The band of the O-H stretch of OH bonded to Si (one mode per cell) at the reacting site before the step O-Ru(C5H5)* + HCOOH → O-Ru(O2CH)* + CpH (earlier: RuCp2 binds at O-H and loses Cp as CpH) on (101) surface of α-cristobalite SiO2 with 4.9 Q³ silanols/nm² (1.6 nm² cell) was studied in GGA-PBEsol (remark: not checked against measurements), where its infrared intensity I_⊥ (per cell, field perpendicular to the surface plane) equals 2.1 km/mol. an unsupported 6-cation-layer HfO2 (101) slab cleaved from the tetragonal P42/nmc phase (indexed on a 3.6 × 3.6 × 5.2 Å cell, with 2 H2O taken up on each face, doped with 2 N for O and 1 O vacancy per 45 Å² cell, dopants in the middle layers) was studied in LDA on r2SCAN+rVV10 geometries (remark: not checked against measurements), where its N solution energy E_sol (NH3 as source, H2O as by-product) equals 2.507 eV per N. Within HSE06 ΔSCF, an Al atom (bonded to 1 F at 1.79 Å, 3 O at 1.83 to 1.90 Å and 1 As at 2.51 Å; bonded to the added F; 1.6 Å into the amorphous Al2O3 from the interface) at an As dangling bond (backed by two Ga and one In) with added F (charge -2; 0.7 Å into the amorphous Al2O3 from the interface) in a stack of Al2O3 on In0.5Ga0.5As(110) (remark: atoms' shifts narrowly missed their lab check; one small model of the interface; the alloy is an ordered stand-in; the passivant doesn't stay bonded at the defect; the defect has rebonded away from its first site; the frozen core made Al's shifts 12% off in test molecules) is found to have an Al 2p binding energy shift with respect to the same atom without the defect of -1.41 eV. one fluorine atom introduced into the amorphous W64B20N16 structure (mean over cells, without zero-point energy) was studied in RPBE on rescaled r2SCAN geometries (remark: not checked against measurements; a site's energy may be too low, if the glass itself settled; a most stable site has a host atom moved to another place, and a lower one may have been missed; one hop may have a higher saddle; a cell of the glass isn't fully settled; the settled glass's own saddles weren't calculated, which makes the barrier unsure; an unconverged hop may be higher; leaves out a cell with no converged saddle; for H in metallic glasses such barriers are mostly above the measured ones; a learned potential made the glass), where its energy barrier to diffusion E_diff equals 3.20 eV. Within r2SCAN+rVV10, a Cl atom (in Cl3Ti; bonded to Ti, and to Al of the surface; one of 2 alike) of the adsorbed product of the step TiCl4 → TiCl3* + Cl* on adsorbate-free Al(111) (coverage 0.91 per nm²) (remark: the product may have lower forms) is found to have an internuclear distance of the chlorine-titanium bond of 2.33 Å, an adsorbate–surface Cl–Al bond length of 2.55 Å and a height relative to the topmost heavy atom of the surface before adsorption of 2.7 Å. Within ωB97M-V/SMD//B3LYP-D4, F⁻ attack on a SiH2(OH)-SnH3 cluster representing SiGeSn with Si–Sn bond rupture in aqueous medium (3 further explicit waters, etchant at 1 mol/L, associative path) (remark: this method missed its lab check; the change with temperature is unreliable; rough, as its top isn't a saddle) is found to have a ΔG‡(80 °C, largest rise from reactants or any earlier minimum) of 45.1 kJ/mol and a per-bond log10 TST rate (rate in s⁻¹) for 1 M etchant at T = 80 °C of 6.2. Within r2SCAN+rVV10, the etch step (*Ge)(*Si)Si(OH)2 + H2O(g) + H2O(g) → (*Ge)Si(OH)3 + *SiH + H2O(g) (H2O breaking the Si-Si back bond, with a second H2O as the proton's relay; once the site has reacted with 1 H2O) on (100)-oriented Si0.5Ge0.5 with a 2×1 surface whose dimer atoms each carry one H (at the Si that starts bonded to O at 1.64, O at 1.65, Si at 2.36 and Ge at 2.41 Å, whose 2.36 Å bond breaks, 1.22 nm² cell) (remark: not checked against measurements; one random arrangement of the alloy; other bonds change too) is found to have an overall reaction energy (isolated reactants to isolated products) of -0.88 eV, an energy of the adsorbed products relative to the separated reactants of -2.31 eV and a desorption energy of the gas-phase product of 1.43 eV. Within r2SCAN+rVV10 with HSE06 band edges, a Pd interstitial defect (Pd_i) in ordered In0.75Al0.25As (P-43m, no. 215) (an ordered alloy) (remark: a lower state may be missing) is found to have a 0–0 transition energy for electron capture starting from charge state +1 of 0.84 eV, a structural relaxation energy after a defect of charge +1 captures an electron of 0.14 eV, an avg. phonon energy (e⁻ capture at q = +1) of 24 meV, a classical electron capture barrier ΔE_b (initial charge +1) of 0.90 eV and an emission bandwidth at room temperature for electron capture by a center of charge +1 of 0.21 eV. Within PBEsol on HSE06 geometries, the P-Sc pair (PSi–ScSi) in 4H-SiC (4H polytype, charge +1, spin 1/2, on the quasi-cubic site of Si and the quasi-cubic site of Si, about C1 symmetry, nucleus: P with 4 C at 1.75 to 1.83 Å, part of the defect, 5.14 Å from the atom with the most spin) (remark: the isotropic part lacks core polarization; in a test radical the isotropic part was over 25% off the all-electron value) is found to have an isotropic hfcc a(³¹P) of 2.62 MHz and a ³¹P dipolar HFC A_dip (A∥ = A_iso + 2A_dip) of 0.25 MHz. Within harmonic transition-state theory on r2SCAN+rVV10//rev-vdW-DF2, the reaction SiH3N(CH3)2* → N(CH3)2* + SiH3* on Si-terminated C54-TiSi2(111) precovered with 3.9 (Cp) per nm² (1.82 nm² cell) (remark: the same calculation in rev-vdW-DF2 missed its lab check on clean surfaces' barriers; it may split as it lands; the layer has a lower arrangement that the search missed; the surface itself rearranges; the layer rearranges into a higher form than its reference, and a lower one may exist; getting through the layer probably has a higher barrier; may be too fast, as any rise to the separated fragments isn't counted) is found to have a log₁₀ of the forward rate constant k_f (s⁻¹) at 200 °C of -1.5, a log₁₀ of the forward rate constant k_f (s⁻¹) at 300 °C of 0.4 and a log₁₀ of the forward rate constant k_f (s⁻¹) at 400 °C of 1.8. Within BEEF-vdW on rescaled rev-vdW-DF2 geometries, Zr in place of one Si atom 5.0 Å below the Ni/Si-terminated NiSi(010) surface (axes b < a < c) (remark: the same calculation in rev-vdW-DF2 missed its lab check on pure metals) is found to have a formation energy of substitutional Zr on the Si site (referenced to the elemental solids) of 0.90 eV. Within transition-state theory on HSE06-D3(BJ)//r2SCAN+rVV10, the etch step (*Ge)2Ge(OH)2 + H2O(g) → (*Ge)Ge(OH)3 + *GeH (H2O breaking the Ge-Ge back bond; once the site has reacted with 1 H2O) on Ge(100)-(2×1):H with one H per dimer atom (1.28 nm² cell) (remark: r2SCAN+rVV10 missed its lab check on barriers) is found to have a log10(r/s⁻¹) for barrier crossing per vacant site from the gas at 1 Torr and 25 °C of -16.8, a log10(r/s⁻¹) for barrier crossing per vacant site from the gas at 1 Torr and 250 °C of -8.4, a log10(r/s⁻¹) for barrier crossing per vacant site from the gas at 1 Torr and 600 °C of -3.8, a log10 of the rate constant in s⁻¹ for passage from the adsorbed state through the TS at 25 °C of -13.2, a log10 of the rate constant in s⁻¹ for passage from the adsorbed state through the TS at 250 °C of -1.9 and a log10 of the rate constant in s⁻¹ for passage from the adsorbed state through the TS at 600 °C of 4.1. The B-H pair (B_N–H_i) in hexagonal BN (at the measured lattice, charge 0, spin 1/2, about Cs symmetry, nucleus: N with 3 B at 1.45 Å, 3.26 Å from the atom with the most spin, mean of 2 alike) was studied in r2SCAN on HSE06 geometries, where its C_Q(¹⁴N) equals -0.07 MHz and its N↑ − N↓ in the atom's Voronoi cell equals 0.016 electrons. The etch step *RuO + *F → RuOF(g) (the Ru is an adatom, and takes F from the terrace) on Ru(10-10) with 4.4 F per nm² on its terrace (0.92 nm² cell) was studied in r2SCAN+rVV10 (remark: not checked against measurements; r2SCAN+rVV10's magnetism here may be an artefact; the open-shell product is less sure; the saddle may be that of another motion), where its effective activation energy E_a,eff (largest uphill climb from any state to a later one, desorption included) equals 5.51 eV. the reaction IrCp(CO)2* + O* → Ir(cyclo[CCHCHCHCH])(CO)2* + OH* on Ir(100) was studied in optB88-vdW//rev-vdW-DF2 (remark: this method puts whole depositions too far uphill; an adsorbate's ring lies on the surface, and has nearly left its metal), where its reaction energy at infinite separation of the adsorbed species equals -0.59 eV. S trapped at a vacancy of V in VSi2 (P6222) (S next to 6 Si and 1 V) was studied in r²SCAN, where its smallest ħω of the three localized S modes in a rigid host lattice equals 29 meV, its second-lowest of the three local vibrational mode energies of S (host atoms fixed) equals 35 meV and its ħω_max of the three S modes (fixed host) equals 47 meV. interstitially incorporated O close to where the Al2O3 film meets the 4H-SiC(0001) substrate (5.2 Å into the amorphous Al2O3 from interface 2, the C face, (000-1), of 4H-SiC against Al2O3, bonded to 2 Al at charge 0, bonded to 3 Al at charge -2) was studied in r²SCAN (remark: one site in one model; a metastable level in HSE06; the defect moves or rebonds away from this site; the same calculation in HSE06 missed its lab check), where its defect level (0/-1) above E_V of 4H-SiC equals 0.15 eV. Within r²SCAN, Ti on Hf's site in HfZrO4 (Pc) (net spin 1 μB at charge -1 and 2 μB at charge -2) (remark: such values missed their lab check) is found to have a Franck–Condon relaxation energy in charge state -1 after a vertical transition from charge state -2 of 0.72 eV, a S_HR in charge state -1, from the geometry of charge state -2 of 12, an effective phonon energy at charge -1, -1/-2 configuration coordinate of 50 meV and an effective phonon energy at charge -2, -1/-2 configuration coordinate of 44 meV. Within r²SCAN, Si3Ge (P-4m2) with Te on 0.694% of the Si sites (2.5×10²⁰ cm⁻³) (ordered alloy, periodic array of neutral dopants, site beside 2 Si and 2 Ge, at the undoped r2SCAN lattice, site symmetry mm2) (remark: not checked against measurements; another form is close in energy, and other methods may prefer it) is found to have a mean radius R_1 of the first coordination shell of Te of 2.685 Å, a shortest bond length around Te of 2.648 Å, a longest bond distance from Te to its first coordination shell of 2.722 Å, a Te off-centering distance of 0.00 Å, an average first-shell distance around the replaced atom in the undoped lattice of 2.379 Å and a mean stress-free linear lattice strain of 0.095 %. Ba,W-codoped polar orthorhombic Hf0.5Zr0.5O2 (Pca2₁) with 6.25% Ba and 6.25% W on the cation sites (stress-free, one quasi-random Hf14Zr14Ba2W2O64 cell) was studied in DFT-LDA (remark: not checked against measurements), where its average ion-clamped dielectric constant ε_∞ equals 5.48. Within rev-vdW-DF2, the band of the symmetric W-O stretch of O bonded to Mo and two W (mixed with the Mo-O stretch of O bonded to Mo and two W; one mode per cell) at the reacting site after the step MoO2Cl2 → MoO2Cl* + Cl* on adsorbate-free W(110) (1.1 nm² cell) (remark: such values missed their lab check in r2SCAN+rVV10; the product may have lower forms) is found to have a band position (harmonic approximation) of 427 cm^-1. the reaction dmap* → CH3N(CH2)CH2CH(CH3)O* + H* on Al/Cu-terminated θ-CuAl2(101) (dmap: 1-dimethylamino-2-propoxide) was studied in RPBE//rev-vdW-DF2 (remark: not checked against measurements; the surface itself rearranges), where its reaction energy at infinite separation of the adsorbed species equals 0.57 eV. HCOOH* → CHOH* + O* on Mo(110) precovered with 2.7 N(CH3)2/nm² (1.12 nm² cell) was studied in rev-vdW-DF2 (remark: the barrier may be too high, as the path starts above the reactants' lowest state), where its r(O···C) of the scissile bond in the transition structure equals 1.79 Å, its modulus of the imaginary harmonic frequency of the transition structure on a rigid slab equals 233 cm^-1, its net Bader charge on the adsorbate in the activated complex equals -1.05 e and its ΔZPE‡ (forward) equals -0.04 eV. Within r²SCAN, an O atom (bonded to 3 In and 1 Zn; 3.70 Å from the defect) at an O vacancy (charge 0; the missing O was bonded to 4 In; nearest metals In at 1.4 Å, In at 2.0 Å, In at 2.4 Å, In at 2.8 Å and Zn at 3.7 Å) in indium zinc oxide (amorphous, 2 In per 1 Zn) (remark: not checked against measurements; a learned potential made the glass; with the core hole its sign may differ) is found to have an initial-state O 1s core-level binding energy shift relative to the O average in the defect-free film of 0.18 eV and an initial-state oxygen 1s core-electron binding energy minus that of the same atom without the defect of -0.04 eV. The reaction Si-O + H2 → Si-H + H-O of one molecule with one Si-O bond in vitreous MgSiO3 (at one 1.62 Å bond picked for a low product, with the attacked Si bonded to 4 O, and the leaving O to 1 Si and 2 Mg at angles of 91° and 170° to the bond) was studied in rev-vdW-DF2 on r2SCAN+rVV10 geometries (remark: barely checked against measurements; a learned potential made the glass; other bonds change too; probably about 0.2 eV too low, to judge by coupled cluster on molecules; the search is unsure in glasses with a metal), where its E_TS (vs. free gas + empty glass) equals 2.39 eV. Si-Si bond cleavage in Si(SiH3)(OH)2-SiH3 (a cluster model of silicon) by OH⁻ in aqueous solution (4 further explicit waters, etchant at 1 mol/L, associative path) was studied in LC-ωPBE-D3(BJ)/SMD//B3LYP-D4 (remark: this method missed its lab check), where its ΔG_RC relative to isolated reactants (T = 25 °C) equals -17.8 kJ/mol, its activation free energy from the separated reactants to the first transition state (Si–O bond formation) at 25 °C equals 40.3 kJ/mol, its G_rel of the 1st intermediate (adduct, T = 25 °C, referenced to separated reactants) equals 17.2 kJ/mol, its G(INT2) − G(separated reactants) at 25 °C (bond broken, new group on the center) equals 4.9 kJ/mol, its G(TS3, H transfer) − G(isolated reactants) at 25 °C equals 4.4 kJ/mol and its relative free energy of the product complex (PC) at 25 °C, with the sum of the isolated reactants set to zero equals -110.5 kJ/mol. A Hf atom (in C4H12HfN2; bonded to 2 N, and to 3 O of the surface) of the adsorbed product of the step Hf(NMe2)3* → Hf(NMe2)2* + NMe2* (earlier: Hf(NMe2)4 dissociates at its bond to NMe2) on ZrO2(-111) (monoclinic, clean surface) (coverage 0.75 per nm²) was studied in r2SCAN ΔSCF on r2SCAN+rVV10 geometries (remark: not checked against measurements; the product may have lower forms; less sure for a transition metal in a compound), where its Hf 4f7/2 core-level shift referenced to Hf bound to 4 N in gaseous TDMAH equals 1.55 eV, its initial-state core-level binding-energy shift of Hf 4f7/2 relative to Hf bonded to 4 N in TDMAH gas equals 2.58 eV and its ΔE_FS, final-state Hf 4f7/2 shift relative to Hf with 4 N neighbors in free Hf[N(CH3)2]4 equals -1.03 eV. Within HSE06 on r2SCAN geometries, an O atom (bonded to 1 In, 1 Ga and 2 Zn; 3.37 Å from the defect) at an O vacancy holding two H (charge +2; as one H on metal and a hydroxyl; the missing O was bonded to 1 In, 2 Ga and 1 Zn; nearest metals Ga at 1.8 Å, Ga at 2.3 Å, In at 2.4 Å, Zn at 2.8 Å and Ga at 3.4 Å) in In-Ga-Zn oxide (amorphous, 2:3:1 metal atomic ratio) (remark: such values missed their lab check; a learned potential made the glass) is found to have an oxygen-17 quadrupolar coupling C_Q of 1.10 MHz. The Ca-F pair (CaGa–FN) in GaN (charge 0, spin 1/2, about C1 symmetry, nucleus: N with 4 Ga at 1.95 to 1.96 Å, 1.96 Å from the atom with the most spin) was studied in HSE (remark: this charge is never the stable one), where its p-orbital spin population in the atom's PAW sphere equals 0.027 electrons. gaseous InMe2Br (name: bromodimethylindium) was studied in binary-encounter-Bethe (BEB) theory on G0W0 levels//ωB97X-D3(BJ) (remark: not checked against measurements), where its Maxwellian EII rate coefficient at kT_e = 2 eV equals 5.5e-16 m³/s, its Maxwellian EII rate coefficient at kT_e = 3 eV equals 4.2e-15 m³/s, its Maxwellian EII rate coefficient at kT_e = 5 eV equals 2.5e-14 m³/s and its Maxwellian EII rate coefficient at kT_e = 10 eV equals 1.2e-13 m³/s. Within HSE06-D3(BJ)//r2SCAN+rVV10 with a CCSD(T) cluster correction, the reaction N-H* + GeH4 → N-GeH3* + H2 (first ligand exchange) on β-Si3N4(0001) slab with 6.0 NH2 and 6.0 NH surface sites per nm² (1.50 nm² cell) (remark: not checked against measurements) is found to have an initial-state adsorption energy ΔE_ads (negative if energetically favourable) of -0.27 eV, an overall reaction energy ΔE (isolated reactants → isolated products) of -0.09 eV, a ΔE (separated reactants → adsorbed products, before desorption) of -0.16 eV and a gaseous product desorption energy of 0.07 eV. Within HSE, Te-site Cl (ClTe) in ZnTe (net spin 1 μB at charge 0 and 0 μB at charge -1) (remark: one charge is never the lowest (negative U); such energies were too low in their lab check) is found to have a vertical photoionisation energy for electron release from charge state -1 of 1.57 eV and a vertical emission energy for radiative hole capture at charge state -1 of 0.67 eV.